Simulation summary

Q: What does r2SCAN meta-GGA give for the Sr–H complex (Sr_Hf–Hᵢ) in HfO₂ (Pca2₁) (remark: the host may rearrange around Sr_Hf–H_i(+2); the host may rearrange around Sr_Hf–H_i(+1))?
A: The transition level above valence band (+2/+1) is -0.06 eV.